Simulation summary

- In4NPAs2 [P-42m]: PET-MAD-S 1.6 (machine-learned potential) shear modulus (Hill average) 28.88 GPa, Young's modulus (Hill average) 76.46 GPa, elastic constant C11 97.06 GPa, elastic constant C12 60.02 GPa, elastic constant C13 59.26 GPa, elastic constant C33 99.35 GPa
- tetragonal Sn4PbSe5 [I4/mmm]: GGA-PBEsol shear modulus (Hill average) 30.97 GPa, Young's modulus (Hill average) 78.45 GPa, elastic constant C11 96.38 GPa, elastic constant C12 60.19 GPa, elastic constant C13 11.46 GPa, elastic constant C33 144.5 GPa
- monoclinic Nb7TiN8 [P2/m]: PET-OMat-S (machine-learned potential) shear modulus (Hill average) 98.51 GPa, Young's modulus (Hill average) 264.3 GPa
- tetragonal Al2GaYN4 [P-42m]: PET-OMAD-S (machine-learned potential) shear modulus (Hill average) 47.60 GPa, Young's modulus (Hill average) 130.2 GPa, elastic constant C11 208.2 GPa, elastic constant C12 140.6 GPa, elastic constant C13 139.2 GPa, elastic constant C33 215.1 GPa